DFT results

r²SCAN gives LiGaSi$_{2}$O$_{6}$ clinopyroxene (#15) a calculated density of 3.74 g/cm3, a decomposition energy ΔE$_{d}$ (compound minus competing phases) of 13 meV per atom and a cohesive energy of 5.79 eV atom⁻¹.
r²SCAN predicts that Ba$_{18}$Sr$_{35}$PbO$_{54}$ (#1) has a calculated density of 5.50 g/cm3, a decomposition energy ΔE$_{d}$ (compound minus competing phases) of 25 meV per atom and a cohesive energy of 5.22 eV atom⁻¹.
r2SCAN+rVV10 gives Ti$_{4}$CN$_{2}$ (#63) a calculated density of 5.22 g/cm3, a decomposition energy ΔE$_{d}$ (compound minus competing phases) of 89 meV per atom, a cohesive energy of 6.76 eV atom⁻¹ and a DOS at the Fermi level of 0.27 per eV per atom.
r²SCAN gives Li$_{3}$BaMnN$_{3}$ (#148) a calculated density of 4.19 g/cm3, a decomposition energy ΔE$_{d}$ (compound minus competing phases) of 25 meV per atom and a cohesive energy of 3.74 eV atom⁻¹.
r2SCAN+rVV10 gives brannerite-type MnV2O6 (C2/m) a calculated density of 4.28 g/cm3, a decomposition energy ΔE$_{d}$ (compound minus competing phases) of -12 meV per atom and a cohesive energy of 5.88 eV atom⁻¹.
r²SCAN gives LaNi$_{3}$Cu$_{2}$ (#191) a calculated density of 8.47 g/cm3, a decomposition energy ΔE$_{d}$ (compound minus competing phases) of 1 meV per atom, a cohesive energy of 4.50 eV atom⁻¹ and a DOS at the Fermi level of 0.56 per eV per atom.
r²SCAN gives Sr$_{3}$PbI$_{8}$ (#2) a calculated density of 4.86 g/cm3, a decomposition energy ΔE$_{d}$ (compound minus competing phases) of 20 meV per atom and a cohesive energy of 3.15 eV atom⁻¹.
PBEsol gives YGa$_{2}$ (#191) a calculated density of 6.26 g/cm3, a decomposition energy ΔE$_{d}$ (compound minus competing phases) of -39 meV per atom and a DOS at the Fermi level of 0.40 per eV per atom.
HSE06 gives CsSmZnTe$_{3}$ (#63) a calculated density of 5.30 g/cm3 and a decomposition energy ΔE$_{d}$ (compound minus competing phases) of -15 meV per atom. When CsSmZnTe3 (Cmcm) is measured, the density is 5.575 g/cm³ (orthorhombic, 153 K, calculated from X-ray cell).
r2SCAN+rVV10 predicts that Ta$_{8}$W (#139) has a calculated density of 17.10 g/cm3, a decomposition energy ΔE$_{d}$ (compound minus competing phases) of 9 meV per atom, a cohesive energy of 8.37 eV atom⁻¹ and a DOS at the Fermi level of 1.08 per eV per atom.
r²SCAN gives BaLaCuTe3 (Cmcm) a calculated density of 5.90 g/cm3, a decomposition energy ΔE$_{d}$ (compound minus competing phases) of -16 meV per atom and a cohesive energy of 4.31 eV atom⁻¹.
r2SCAN+D4 predicts that alpha-gallium germanium telluride has a calculated density of 5.37 g/cm3 and a decomposition energy ΔE$_{d}$ (compound minus competing phases) of -3 meV per atom. In the lab, it shows a density of 5.46 g/cm³ (rhombohedral, calculated from lattice parameters, X-ray).
r²SCAN predicts that In$_{2}$O$_{3}$ (diindium trioxide) (#60) has a calculated density of 7.47 g/cm3, a decomposition energy ΔE$_{d}$ (compound minus competing phases) of 39 meV per atom and a cohesive energy of 4.48 eV atom⁻¹. In experiments on In2O3 (Ia-3), the cohesive energy is 4.46 eV per atom (heats of formation). In experiments on In2O3 (bcc, Ia-3), the density is 7.18 g/cm³.
LDA gives W$_{3}$B$_{2}$ (#127) a calculated density of 17.04 g/cm3, a decomposition energy ΔE$_{d}$ (compound minus competing phases) of 33 meV per atom and a DOS at the Fermi level of 0.39 per eV per atom.
r²SCAN predicts that Sr$_{7}$Pa$_{4}$ZrF$_{44}$ (#1) has a calculated density of 4.66 g/cm3, a decomposition energy ΔE$_{d}$ (compound minus competing phases) of 45 meV per atom and a cohesive energy of 5.14 eV atom⁻¹.
r²SCAN gives ZrSi$_{2}$O$_{6}$ (#15) a calculated density of 3.50 g/cm3, a decomposition energy ΔE$_{d}$ (compound minus competing phases) of 58 meV per atom and a cohesive energy of 6.79 eV atom⁻¹.
r²SCAN gives Hf$_{3}$SnO$_{8}$ (#3) a calculated density of 8.90 g/cm3, a decomposition energy ΔE$_{d}$ (compound minus competing phases) of 34 meV per atom and a cohesive energy of 7.04 eV atom⁻¹.
r²SCAN predicts that Ac$_{3}$Ag$_{3}$Bi$_{4}$ (#220) has a calculated density of 10.12 g/cm3, a decomposition energy ΔE$_{d}$ (compound minus competing phases) of 24 meV per atom and a cohesive energy of 3.59 eV atom⁻¹.
r²SCAN predicts that Nb48Si15P (P1) has a calculated density of 7.51 g/cm3, a decomposition energy ΔE$_{d}$ (compound minus competing phases) of 8 meV per atom, a cohesive energy of 6.47 eV atom⁻¹ and a DOS at the Fermi level of 0.60 per eV per atom.
r2SCAN+rVV10 gives hexagonal close-packed zinc metal a calculated density of 7.71 g/cm3, a decomposition energy ΔE$_{d}$ (compound minus competing phases) of 0 meV per atom, a cohesive energy of 1.68 eV atom⁻¹ and a DOS at the Fermi level of 0.18 per eV per atom. Experiment gives Zn (P63/mmc) a density of 7.14 g/cm³ (distorted hcp, 298 K) and a cohesive energy of 31.2 kcal/mol (298 K).
r²SCAN gives MgZn2S3 (Cmc21) a calculated density of 3.38 g/cm3, a decomposition energy ΔE$_{d}$ (compound minus competing phases) of 16 meV per atom and a cohesive energy of 3.44 eV atom⁻¹.
rev-vdW-DF2 predicts that 1T-zirconium(IV) selenide (#164) has a calculated density of 5.48 g/cm3 and a decomposition energy ΔE$_{d}$ (compound minus competing phases) of -90 meV per atom. Measurements on ZrSe2 (P-3m1) find a density of 5.47 g/cm³.
r2SCAN+rVV10 gives Ag$_{8}$Cu$_{8}$Zn$_{8}$RhSn$_{7}$Se$_{32}$ (#5) a calculated density of 5.79 g/cm3, a decomposition energy ΔE$_{d}$ (compound minus competing phases) of 53 meV per atom, a cohesive energy of 3.35 eV atom⁻¹ and a DOS at the Fermi level of 0.04 per eV per atom.
r2SCAN+U gives Gd2Mo4O15 (P-1) a calculated density of 4.88 g/cm3 and a decomposition energy ΔE$_{d}$ (compound minus competing phases) of 1 meV per atom.
r²SCAN predicts that benitoite-type KCaP$_{3}$O$_{9}$ has a calculated density of 2.50 g/cm3, a decomposition energy ΔE$_{d}$ (compound minus competing phases) of 1 meV per atom and a cohesive energy of 5.39 eV atom⁻¹.
HSE06 predicts that BaPt$_{5}$ (#191) has a calculated density of 16.03 g/cm3 and a decomposition energy ΔE$_{d}$ (compound minus competing phases) of -71 meV per atom. When it is measured, the density is 16.21 g/cm³ (CaCu5 type, X-ray density, X-ray powder diffraction).
r²SCAN predicts that FeSi$_{3}$ (#11) has a calculated density of 4.27 g/cm3, a decomposition energy ΔE$_{d}$ (compound minus competing phases) of 127 meV per atom, a cohesive energy of 4.75 eV atom⁻¹ and a DOS at the Fermi level of 0.13 per eV per atom.
r2SCAN+rVV10 gives Na$_{2}$InBi$_{2}$ (#12) a calculated density of 6.28 g/cm3, a decomposition energy ΔE$_{d}$ (compound minus competing phases) of 29 meV per atom, a cohesive energy of 2.32 eV atom⁻¹ and a DOS at the Fermi level of 0.15 per eV per atom.
r2SCAN+rVV10 gives Ag$_{2}$InAlSe$_{4}$ (#82) a calculated density of 5.40 g/cm3, a decomposition energy ΔE$_{d}$ (compound minus competing phases) of 1 meV per atom and a cohesive energy of 3.55 eV atom⁻¹.
r²SCAN predicts that LaRh$_{2}$Sb$_{2}$ (#129) has a calculated density of 8.96 g/cm3, a decomposition energy ΔE$_{d}$ (compound minus competing phases) of -22 meV per atom, a cohesive energy of 4.93 eV atom⁻¹ and a DOS at the Fermi level of 0.58 per eV per atom.
r²SCAN gives Zr$_{3}$SiO$_{8}$ (#121) a calculated density of 5.53 g/cm3, a decomposition energy ΔE$_{d}$ (compound minus competing phases) of 47 meV per atom and a cohesive energy of 7.24 eV atom⁻¹.
r²SCAN gives InNb$_{3}$O$_{9}$ (#15) a calculated density of 3.67 g/cm3, a decomposition energy ΔE$_{d}$ (compound minus competing phases) of 156 meV per atom and a cohesive energy of 6.19 eV atom⁻¹.